solid Zr(C17H29)(C7H7) (C17H29 has SMILES CC(C)c1c[c-](C(C)C)c(C(C)C)c1C(C)C, C7H7 has SMILES C1=CC=C[CH-]C=C1), crystalline molecular solid, P21/c symmetry, primitive-cell Z = 4 / r2SCAN-D4//rev-vdW-DF2 (remark: the same calculation in rev-vdW-DF2 missed its lab check on differences between like compounds) / magnitude of the static lattice energy (vibrations neglected) 117.0 kJ/mol / ΔH_subl at 298 K (est., static energy less 2RT) 112.0 kJ/mol / dispersion component (D4) of the static energy of sublimation 80.4 kJ/mol
low-cristobalite SiO2 (101) facet terminated by single silanols at 4.9/nm², C atom (in C4H12N2Si; bonded to 3 H and N; one of 3 alike) of the adsorbed product of the step O-SiH(NMe2)2* + H → O-SiH(NMe2)(NMeCH2)* + H2 (earlier: SiH(NMe2)3 binds at O-H and loses NMe2 as HNMe2), adsorbed at an areal density of 0.61/nm² / HSE06 ΔSCF on r2SCAN+rVV10 geometries (remark: its lab check passed, but had no case like this; the product may have lower forms) / C 1s BE (vs. E_vac of the adsorbate-free surface, one-point calibration to experiment) 291.27 eV
pristine Pt(111), one impact of a neutral 6.8 eV Xe atom, polar angle of incidence 45°, impact parameters of 0.97 Å and 1.34 Å with respect to two first-layer Pt atoms, surface temperature 0 K, evaluated when the force on the projectile peaks / r2SCAN molecular dynamics (remark: one trajectory, not a mean) / force on the incident particle 9.3 eV/Å / projectile–nearest Pt distance 2.22 angstrom / projectile depth d below the host's uppermost atom (d < 0 above it) -1.80 angstrom / kinetic energy carried by the projectile 3.16 eV
a-Al2O3 (7.2 OH/nm²), MoO2Cl2 adsorbed on a full inhibitor layer of trichloro(propyl)silane (bound by Si(nPr)Cl3 + H* → SiC3H7Cl2* + HCl; 2.7 per nm²), less one molecule per cell,, slab cell with a surface area of 1.11 nm² / transition-state theory on ωB97M-V//r2SCAN+rVV10 (remark: not checked against measurements; one patch of a glass that a learned potential made; the slab has a lower form; with estimated vibrations) / Ea(molecular desorption, 400 °C) in the Arrhenius rate law 1.14 eV / log10 k_des (k_des in s⁻¹) for desorption of the intact molecule at 250 °C 7.4 / log10 k_des (k_des in s⁻¹) for desorption of the intact molecule at 400 °C 9.8 / log10 k_des (k_des in s⁻¹) for desorption of the intact molecule at 550 °C 11.4
a single Mo adatom on Mg(0001) / r2SCAN+rVV10 / adatom–Mg bond length (shortest) at the most stable site 2.82 angstrom / height h at the preferred adsorption site, above the top atom of the clean surface 2.00 angstrom / abs(ms) of the adatom from Hirshfeld partitioning, lowest-energy adsorption site 4.52 μB
gaseous ZrMeF3, name: trifluoro(methyl)zirconium / r2SCAN-D4//ωB97X-D3(BJ) (remark: not checked against measurements) / vertical ionization energy 10.45 eV / first adiabatic ionization energy 9.53 eV / EA (adiabatic) 0.37 eV / VDE (anion) 1.39 eV
zeta-Zn13Co, r2SCAN-optimized geometry, lattice parameters a > b > c / DFT (PBEsol) / resistivity × mean free path (constant MFP, based on direction-averaged conductivity) 17.0 ×10⁻¹⁶ Ω m²
RuAl [Pm-3m], in uniaxial strain normal to (100), lateral lattice held / DFT (PBEsol) (remark: not checked against measurements; the structure may change to another form before the highest stress; the functionals may not fail in the same way; in r2SCAN an instability sets in before the peak) / σ_ideal (uniaxial strain, first true-stress peak) 39.9 GPa / engineering strain at the peak of the tensile stress–strain curve 54 %